Computed values

r2SCAN meta-GGA run on Ba5Sn4 [C2/m] finished: C46 = -0.8 GPa
r2SCAN meta-GGA run on CaNa4P2 [R-3m, No. 166] finished: calculated smallest valence-to-conduction band separation at the same k-point = 1.53 eV
r2SCAN meta-GGA run on Cu3Y3Si [C2/m, No. 12] finished: reflectivity (450 nm) = 41 %, reflectivity (550 nm) = 49 %, reflectivity (633 nm) = 55 %, reflectivity (650 nm) = 55 %
r2SCAN+rVV10 run on Y8Ge3PTe4 [R-3m] finished: density of states at the Fermi level = 0.17 per eV per atom